First-principles data

## F₄MgZn (P4̄2₁m)
SevenNet-l3i5 (machine-learned potential) results
second-order elastic constant C44: 41.34 GPa
ν_VRH: 0.309
polycrystalline P-wave velocity: 6.173 km s⁻¹
vt (polycrystal): 3.244 km s⁻¹
Debye temperature (elastic): 475.0 K

## CdMg₂O₆Zn₃ (Pmmm)
DFT (PBEsol) results
remark: doubtful
reciprocal of the direction-averaged inverse hole effective mass: 0.851 m_0

## B2Te5 (I4/m)
r2SCAN meta-GGA results
E_f: 0.17 eV atom⁻¹

## lithium zinc thiophosphate (LiZnPS₄) (I4̄), neutral Li self-interstitial, 35-site supercell, all Δμ = 0 relative to the elemental phases
DFT (PBEsol) results
formation enthalpy: -0.32 eV

## AlGaIn₂P₄(010) surface (Cm), film thickness 4.0 Å
DFT (PBE) results
remark: doubtful: it includes the strain energy of another functional's geometry
surface energy: 0.53 J/m^2

## NbTaTc₂ (Fm3̄m)
DFT (PBEsol) results
remark: doubtful
N(E) within ~0.2 eV of EF: 0.309 states/eV per atom

## rock-salt cadmium oxide
DFT (PBE) results
N(E) within ~0.2 eV of EF: 0.047 states/eV per atom

## GeN₄SiZn₂ (Pc)
DFT (PBE) results
density ρ: 5.358 g/cm^3
mean nearest-neighbour distance: 1.860 Å
unit-cell edge length a: 5.161 Å
unit cell dimension b: 6.407 Å
c: 5.390 Å
lattice parameter β (conventional cell): 90.01 deg

## tin disulfide (SnS₂) (Pa3̄), (110) face, film thickness 6.8 Å
DFT (PBE) results
EA: 5.24 eV
experimental value: SnS2 (P-3m1): electron affinity 4.16 eV (single crystal, 300 K, slight surface contamination, possible band bending, XPS and IPES)

## TaW(010) surface (Cmmm), film thickness 9.3 Å
DFT (PBE) results
mean nearest-neighbour distance: 2.745 Å
vertical distance between the film's topmost and bottommost nuclei: 6.971 Å
shortest interatomic distance d_min: 2.697 Å

## HfZr3Se8 (P-3m1)
PET-OMAD-S+D3(BJ) (machine-learned potential) results
E_f: -1.32 eV atom⁻¹

## indium arsenide (InAs) (R3̄m), Cd dopant on an In site, +0.8% biaxial strain in the (111) plane, 1/16 doping
MACE-MPA-0 (machine-learned potential) results
substitution energy: 0.31 eV

## GeN₄SiSn (Pm)
DFT (PBEsol) results
unit-cell edge length a: 8.109 Å
unit cell dimension b: 3.117 Å
c: 8.139 Å

## Al₄As₃P(010) surface (Cm), film thickness 6.0 Å
DFT (PBEsol) results
E_vac − E_VBM: 5.53 eV

## TaNbGa6 (P4/mmm), Cd substituting for Ga (next to 8 Ga and 4 Ta), 1 in 24
PET-MAD-S 1.6 (machine-learned potential) results
substitution energy: 1.13 eV

## Au₄V(110) surface (I4/m), film thickness 9.0 Å
DFT (PBEsol) results
magnetization M: 0.46 μB per atom

## Al₄As₃Sb(010) surface (Cm), film thickness 6.2 Å
HSE06@PBE results
remark: doubtful: the step to a band edge, which was taken from another method's bands, may not hold here
E_vac − E_VBM: 5.58 eV

## LiNbS₃(112̄0) surface (R3̄), film thickness 12.3 Å
HSE06@PBE results
calculated lowest direct band-gap energy E_dir: 2.048 eV

## cubic barium fluoride
PET-MAD-S 1.6 (machine-learned potential) results
E_f: -4.23 eV atom⁻¹
experimental value: formation enthalpy -287.9 kcal/mol (298 K)

## AsNbPTa(010) surface (Imm2), film thickness 3.4 Å
DFT (PBEsol) results
surface energy: 2.11 J/m^2

## Hf₂S₄SeTeZr (Cm)
vdW-DF-C09 results
E_f: -1.60 eV atom⁻¹

## Nb₂Sn₂Ta₃Zr (Pmm2)
DFT (PBE) results
remark: doubtful: it includes the strain energy of another functional's geometry
energy of mixing ΔE_mix (reference states: Ta₃Nb₃Sn₂ and Ta₃Zr₃Sn₂, both in space group Pmm2): 19.42 meV per atom

## C₃NbTa₂ (I4/mmm), neutral C vacancy (next to 1 Nb and 5 Ta), 30-site supercell, all Δμ = 0 relative to the elemental phases
DFT (PBE) results
formation enthalpy: 0.57 eV

## Al₂Li₃Pd₃ (Pmm2), neutral O interstitial, 32-site supercell
r2SCAN meta-GGA results
N(E) within ~0.4 eV of EF: 0.338 states/eV per atom